amorphous InGaZnO4 of low density (5.24 g/cm³), O atom (neighbours Zn at 1.95 Å (which has 4 O), Zn at 2.06 Å (4 O), In at 2.13 Å (5 O), In at 2.26 Å (4 O); 3.2 Å from the defect) at an O vacancy holding one H (charge 0; as H on metal; the missing O was bonded to 2 In and 1 Ga; nearest metals Ga at 2.0 Å, In at 2.3 Å, In at 2.9 Å, Ga at 3.0 Å and In at 3.5 Å) | LAK on r²SCAN geometries (remark: a learned potential made the glass; it may ionize in a larger cell; this form is never the stable one in HSE06) | s-orbital spin population in the atom's PAW sphere 0.011 electrons | l = 1 projected spin population in the atom's PAW augmentation sphere 0.048 electrons
amorphous In-Ga oxide (In:Ga = 1:1), H atom (neighbours In at 1.89 Å (which has 4 O), In at 1.99 Å (5 O); nearest O at 2.59 and 2.83 Å) at an O vacancy holding one H (charge 0; as H on metal; the missing O was bonded to 2 In and 1 Ga; nearest metals Ga at 2.0 Å, In at 2.0 Å, In at 2.1 Å, In at 3.7 Å and Ga at 3.7 Å) | HSE06 on r²SCAN geometries (remark: a learned potential made the glass; it may ionize in a larger cell; this form is never the stable one in HSE06) | s-orbital spin population in the atom's PAW sphere 0.029 electrons
amorphous In-Ga-Zn-O (In:Ga:Zn = 1:1:4), In atom (neighbours O at 2.07, 2.13, 2.15, 2.16 and 2.36 Å; nearest metal Zn at 3.03 Å; 4.94 Å from the defect) at an O vacancy (charge +1; the missing O was bonded to 4 Zn; nearest metals Zn at 1.8 Å, Zn at 2.1 Å, Zn at 3.1 Å, Zn at 3.2 Å and In at 3.4 Å) | LAK on r²SCAN geometries (remark: a learned potential made the glass; it may ionize in a larger cell; this form is never the stable one in HSE06) | s-orbital spin population in the atom's PAW sphere 0.003 electrons | l = 1 projected spin population in the atom's PAW augmentation sphere 0.001 electrons | atomic d spin population ρd within the PAW radius 0.000 electrons
amorphous Ga-Zn oxide (Ga:Zn = 2:1), Ga atom (neighbours O at 1.83, 1.84, 1.91, 1.92 and 2.32 Å; nearest metal Zn at 3.08 Å; 4.8 Å from the defect) at an O vacancy holding one H (charge 0; as H on metal; the missing O was bonded to 2 Ga and 2 Zn; nearest metals Zn at 1.9 Å, Ga at 2.0 Å, Zn at 2.4 Å, Ga at 2.4 Å and Zn at 3.4 Å) | HSE06 on r²SCAN geometries (remark: a learned potential made the glass; it may ionize in a larger cell; this form is never the stable one in HSE06) | s-orbital spin population in the atom's PAW sphere 0.006 electrons | l = 1 projected spin population in the atom's PAW augmentation sphere 0.005 electrons | atomic d spin population ρd within the PAW radius 0.001 electrons
amorphous indium zinc oxide with an atomic In:Zn ratio of 1:2, H atom (neighbours Zn at 1.76 Å (which has 4 O), In at 1.86 Å (4 O), In at 2.38 Å (5 O); nearest O at 2.43 and 2.46 Å) at an O vacancy with one H 2.7 Å away (charge 0; as H on metal; the missing O was bonded to 1 In and 3 Zn; the metals nearest to the vacant site are Zn at 1.8 Å, Zn at 1.9 Å, Zn at 1.9 Å, In at 2.6 Å and In at 2.9 Å) | HSE06 on r²SCAN geometries (remark: a learned potential made the glass; it may ionize in a larger cell; this form is never the stable one in HSE06) | s-orbital spin population in the atom's PAW sphere 0.009 electrons
amorphous gallium zinc oxide with an atomic Ga:Zn ratio of 1:5, O atom (neighbours Ga at 1.84 Å (which has 3 O), Ga at 1.88 Å (4 O), Zn at 2.05 Å (4 O); 2.51 Å from the defect) at an O vacancy (charge +1; the missing O was bonded to 1 Ga and 3 Zn; nearest metals Ga at 1.7 Å, Zn at 2.0 Å, Zn at 2.6 Å, Zn at 2.8 Å and Ga at 3.2 Å) | LAK on r²SCAN geometries (remark: a learned potential made the glass; this form is never the stable one in HSE06) | s-orbital spin population in the atom's PAW sphere 0.005 electrons | l = 1 projected spin population in the atom's PAW augmentation sphere 0.087 electrons
amorphous gallium zinc oxide with an atomic Ga:Zn ratio of 5:1, O atom (neighbours Ga at 1.89 Å (which has 4 O), Ga at 1.94 Å (4 O), Zn at 2.01 Å (4 O); 2.6 Å from the defect) at an O vacancy with one H 2.3 Å away (charge 0; as H on metal; the missing O was bonded to 3 Ga; the metals nearest to the vacant site are Ga at 1.6 Å, Ga at 1.7 Å, Ga at 1.9 Å, Zn at 3.2 Å and Ga at 3.3 Å) | LAK on r²SCAN geometries (remark: a learned potential made the glass; this form is never the stable one in HSE06) | s-orbital spin population in the atom's PAW sphere 0.021 electrons | l = 1 projected spin population in the atom's PAW augmentation sphere 0.088 electrons
amorphous In-Zn oxide (In:Zn = 2:1), In atom (neighbours O at 2.06, 2.06, 2.19 and 2.20 Å; nearest metal Zn at 2.73 Å; 1.78 Å from the defect) with the most spin in its sphere at an O vacancy with one H 2.6 Å away (charge 0; as H on metal; the missing O was bonded to 3 In and 1 Zn; the metals nearest to the vacant site are In at 1.8 Å, Zn at 1.9 Å, In at 2.2 Å, In at 2.7 Å and In at 3.4 Å) | LAK on r²SCAN geometries (remark: a learned potential made the glass; the structure isn't a minimum in HSE06; it may ionize in a larger cell; this form is never the stable one in HSE06) | s-orbital spin population in the atom's PAW sphere 0.063 electrons | l = 1 projected spin population in the atom's PAW augmentation sphere 0.094 electrons | atomic d spin population ρd within the PAW radius 0.011 electrons
amorphous In-Ga-Zn-O (In:Ga:Zn = 2:3:1), H atom (neighbours Ga at 1.54 Å (which has 3 O); nearest O at 2.64 and 2.77 Å) at an O vacancy with one H 2.3 Å away (charge 0; as H on metal; the missing O was bonded to 2 Ga and 1 Zn; the metals nearest to the vacant site are Ga at 1.6 Å, Zn at 2.6 Å, Ga at 2.9 Å, Zn at 3.4 Å and Ga at 3.4 Å) | LAK on r²SCAN geometries (remark: a learned potential made the glass; this form is never the stable one in HSE06) | s-orbital spin population in the atom's PAW sphere 0.010 electrons
amorphous In-Ga-Zn-O (In:Ga:Zn = 2:1:1), H atom (neighbours Ga at 1.57 Å (which has 3 O), Ga at 1.99 Å (4 O); nearest O at 2.46 and 2.49 Å) at an O vacancy with one H 2.4 Å away (charge 0; as H on metal; the missing O was bonded to 1 In and 2 Ga; the metals nearest to the vacant site are In at 1.8 Å, In at 2.4 Å, Ga at 2.6 Å, Zn at 3.0 Å and Ga at 3.5 Å) | HSE06 on r²SCAN geometries (remark: a learned potential made the glass; this form is never the stable one in HSE06) | s-orbital spin population in the atom's PAW sphere 0.009 electrons
amorphous In-Ga-Zn-O (In:Ga:Zn = 1:2:1), O atom (neighbours Ga at 1.88 Å (which has 3 O), Zn at 1.95 Å (5 O), Zn at 2.06 Å (4 O), In at 2.18 Å (6 O); 2.83 Å from the defect) at an O vacancy (charge +1; the missing O was bonded to 3 Ga; nearest metals Ga at 1.8 Å, Ga at 1.9 Å, Ga at 2.2 Å, Zn at 2.8 Å and Ga at 3.5 Å) | LAK on r²SCAN geometries (remark: a learned potential made the glass; this form is never the stable one in HSE06) | s-orbital spin population in the atom's PAW sphere 0.007 electrons | l = 1 projected spin population in the atom's PAW augmentation sphere 0.054 electrons
amorphous In-Ga-Zn oxide (In:Ga:Zn = 5:1:6), In atom (neighbours O at 2.13, 2.14, 2.16, 2.19, 2.31 and 2.35 Å; nearest metal Zn at 3.00 Å; 5.01 Å from the defect) at an O vacancy holding one H (charge 0; as H on metal; the missing O was bonded to 2 In and 2 Zn; nearest metals In at 1.7 Å, In at 2.1 Å, Zn at 2.5 Å, Zn at 2.7 Å and Zn at 2.9 Å) | r2SCAN (remark: a learned potential made the glass; it may ionize in a larger cell; this form is never the stable one in HSE06) | s-orbital spin population in the atom's PAW sphere 0.002 electrons | l = 1 projected spin population in the atom's PAW augmentation sphere 0.001 electrons | atomic d spin population ρd within the PAW radius 0.001 electrons
amorphous In-Ga-Zn-O (In:Ga:Zn = 1:4:1), In atom (neighbours O at 2.11, 2.20, 2.22, 2.25, 2.28 and 2.29 Å; nearest metal Ga at 3.28 Å; 6.25 Å from the defect) at an O vacancy with one H 4.3 Å away (charge 0; as H on metal; the missing O was bonded to 3 Ga; the metals nearest to the vacant site are Ga at 1.7 Å, Zn at 2.0 Å, In at 2.1 Å, Ga at 3.1 Å and Zn at 3.4 Å) | HSE06 on r²SCAN geometries (remark: a learned potential made the glass; this form is never the stable one in HSE06) | s-orbital spin population in the atom's PAW sphere 0.001 electrons | l = 1 projected spin population in the atom's PAW augmentation sphere 0.000 electrons | atomic d spin population ρd within the PAW radius 0.000 electrons
amorphous gallium zinc oxide with an atomic Ga:Zn ratio of 1:1, Ga atom (neighbours O at 1.86, 1.91 and 1.96 Å; H at 2.02 Å; nearest metal Zn at 2.75 Å; 1.68 Å from the defect) with the most spin in its sphere at an O vacancy holding one H (charge 0; as H on metal; the missing O was bonded to 2 Ga and 2 Zn; nearest metals Ga at 1.7 Å, Ga at 1.9 Å, Zn at 2.2 Å, Zn at 2.4 Å and Zn at 3.5 Å) | HSE06 on r²SCAN geometries (remark: a learned potential made the glass; this form is never the stable one in HSE06) | s-orbital spin population in the atom's PAW sphere 0.115 electrons | l = 1 projected spin population in the atom's PAW augmentation sphere 0.098 electrons | atomic d spin population ρd within the PAW radius 0.013 electrons
amorphous In-Ga-Zn-O (In:Ga:Zn = 2:1:3), In atom (neighbours O at 2.15, 2.16, 2.19 and 2.44 Å; nearest metal Zn at 3.03 Å; 1.8 Å from the defect) with the most spin in its sphere at an O vacancy with one H 3.0 Å away (charge 0; as H on metal; the missing O was bonded to 2 In and 2 Zn; the metals nearest to the vacant site are In at 1.8 Å, Zn at 2.1 Å, Zn at 2.1 Å, Zn at 2.5 Å and Zn at 3.4 Å) | HSE06 on r²SCAN geometries (remark: a learned potential made the glass; the structure isn't a minimum in HSE06; this form is never the stable one in HSE06) | s-orbital spin population in the atom's PAW sphere 0.116 electrons | l = 1 projected spin population in the atom's PAW augmentation sphere 0.067 electrons | atomic d spin population ρd within the PAW radius 0.007 electrons
amorphous In-Ga-Zn-O (In:Ga:Zn = 1:3:6), Zn atom (neighbours O at 1.94, 1.96, 2.03 and 2.08 Å; nearest metal Zn at 2.90 Å; 4.67 Å from the defect) at an O vacancy holding one H (charge 0; as H on metal; the missing O was bonded to 3 In and 1 Zn; nearest metals Zn at 2.3 Å, In at 2.3 Å, In at 2.3 Å, In at 2.6 Å and In at 3.0 Å) | LAK on r²SCAN geometries (remark: a learned potential made the glass; it may ionize in a larger cell; this form is never the stable one in HSE06) | s-orbital spin population in the atom's PAW sphere 0.010 electrons | l = 1 projected spin population in the atom's PAW augmentation sphere 0.004 electrons | atomic d spin population ρd within the PAW radius 0.001 electrons
amorphous In-Ga oxide (In:Ga = 1:2), O atom (neighbours Ga at 1.86 Å (which has 4 O), Ga at 1.97 Å (4 O), Ga at 2.07 Å (5 O); 1.7 Å from the defect) at an O vacancy holding one H (charge 0; as H on metal; the missing O was bonded to 4 Ga; nearest metals Ga at 1.7 Å, Ga at 2.0 Å, Ga at 2.1 Å, Ga at 2.1 Å and Ga at 3.3 Å) | r2SCAN (remark: a learned potential made the glass; this form is never the stable one in HSE06) | s-orbital spin population in the atom's PAW sphere 0.009 electrons | l = 1 projected spin population in the atom's PAW augmentation sphere 0.083 electrons
amorphous In-Ga-Zn-O (In:Ga:Zn = 1:1:2), Ga atom (neighbours O at 1.89, 1.96 and 2.20 Å; H at 1.79 Å; nearest metal Ga at 2.83 Å; 1.79 Å from the defect) with the most spin in its sphere at an O vacancy holding one H (charge 0; as H on metal; the missing O was bonded to 1 In, 1 Ga and 1 Zn; nearest metals In at 2.0 Å, Zn at 2.2 Å, Ga at 2.4 Å, Zn at 3.1 Å and Zn at 3.2 Å) | HSE06 on r²SCAN geometries (remark: a learned potential made the glass; it may ionize in a larger cell; this form is never the stable one in HSE06) | s-orbital spin population in the atom's PAW sphere 0.190 electrons | l = 1 projected spin population in the atom's PAW augmentation sphere 0.083 electrons | atomic d spin population ρd within the PAW radius 0.000 electrons